Crystal	Space group	Case	Functional	Result
NiAu5	-	(100)-cut slab, about 13 Å thick ({100} on the underlying tetragonal axes), with Cu for the outermost Au	HSE06	density of states within about 0.2 eV of the Fermi level 0.320 states/eV per atom
AuCuSn3	P-1, #2	-	vdW-DF-cx	density of states within about 0.2 eV of the Fermi level 0.417 states/eV per atom
V2CoPd	P4/mmm, #123	(110) surface plane, 3.7 Å film	WC	density of states within about 0.2 eV of the Fermi level 1.550 states/eV per atom
SrCaAg	I4mm	-	r2SCAN	density of states within about 0.2 eV of the Fermi level 0.821 states/eV per atom; mean Fermi velocity 4.420 10⁵ m/s
Y2Pd2Cu3	C2/m, #12	(100) surface plane, 8.9 Å film	LDA	density of states within about 0.2 eV of the Fermi level 0.530 states/eV per atom
NbNi2Al	P63/mmc, #194	(10-10) surface plane, 10.4 Å film	PBEsol	density of states within about 0.2 eV of the Fermi level 0.907 states/eV per atom
LaZnAl	C2/m, #12	-	LDA	density of states within about 0.2 eV of the Fermi level 0.549 states/eV per atom
NbNi	P4/mmm, #123	(110) surface plane, 7.6 Å film	HSE06	density of states within about 0.2 eV of the Fermi level 0.953 states/eV per atom
ScNi2B2C	I4/mmm, #139	(100) surface plane, 5.0 Å film	PBEsol	density of states within about 0.2 eV of the Fermi level 0.631 states/eV per atom
Pd4Au3	Immm, #71	(010) surface plane, 9.9 Å film	HSE06	density of states within about 0.2 eV of the Fermi level 0.481 states/eV per atom
TiW3	R-3m, #166	(0001) surface plane, 5.5 Å film	HSE06	density of states within about 0.2 eV of the Fermi level 0.806 states/eV per atom
La8Al2Ge	C2/m, #12	(001) surface plane, 13.4 Å film	HSEsol	density of states within about 0.2 eV of the Fermi level 0.742 states/eV per atom
Ta5WRu4	P4/mmm, #123	(110) surface plane, 9.0 Å film	r²SCAN+SOC	density of states within about 0.2 eV of the Fermi level 0.609 states/eV per atom
CaAgGe2	-	(010)-cut slab, about 8 Å thick (on the ordered crystal's own axes)	v2-sregTM	density of states within about 0.2 eV of the Fermi level 0.451 states/eV per atom
Pd6Zn2B	Fm-3m, #225	(111) surface plane, 18.3 Å film	HSE06	density of states within about 0.2 eV of the Fermi level 0.162 states/eV per atom
Sr2Sn2Bi	-	(110)-cut slab, about 9 Å thick (on the ordered crystal's own axes)	PBEsol	density of states within about 0.2 eV of the Fermi level 0.635 states/eV per atom